Computed values

We ran a mean-field microkinetic model on rev-vdW-DF2 (worse than guessing on published processes) on a three-step thermal ALD process for MoSi2 with a MoCl5 dose, a SiCl4 dose and a H2 dose, in that order, on Mo/Si-terminated tetragonal MoSi2(110) (doses: 10 Pa for 2 s then 100 Pa for 10 s then 100 Pa for 10 s, with 5 s purges) (remark: this model missed its lab check; no growth of MoSi2; that may be false, as this functional puts deposition too far uphill; the amount may depend on the film's assumed reach) and found that its net Mo growth per cycle (200 °C) is 0.00 atoms/nm² and its net Si growth per cycle (200 °C) is 0.00 atoms/nm².
When N_O + H near the interface of amorphous SiO2 on amorphous InGaZnO4 (distance from interface 1 into the amorphous InGaZnO4: 1.3 Å) is calculated with hybrid DFT (HSE06) (remark: one site in one model; a metastable level; the passivant doesn't stay bonded at the defect; includes a wider rearrangement of the stack; an unsure charge correction; its depth differs with its charge; this method missed its lab check), the transition level above valence band of amorphous InGaZnO4 (+3/+2) is 1.19 eV.